Calculations on a vdW trilayer of MoSe2 (AbA, bottom), WSe2 (CaC, middle) and MoSe2 (AbA, top) (stacking notation starts at the bottom, capitals mark anions, common in-plane lattice imposed on the layers) with rev-vdW-DF2 with spin-orbit coupling (remark: not checked against measurements) yield a proportion of the conduction-band-edge state localised in layer 2 from the bottom of 44 % and a proportion of the conduction-band-edge state localised in layer 3 from the bottom of 28 %.
With rev-vdW-DF2 with spin-orbit coupling, we obtain for a stack of MoS2, WS2 and WS2 (bottom to top) in AbA BcB CaC stacking (sites lettered from the bottom, anions in capitals, strained to a common lattice) (remark: not checked against measurements) a proportion of the conduction-band-edge state localised in layer 2 from the bottom of 0.00 % and a proportion of the conduction-band-edge state localised in layer 3 from the bottom of 0.00 %.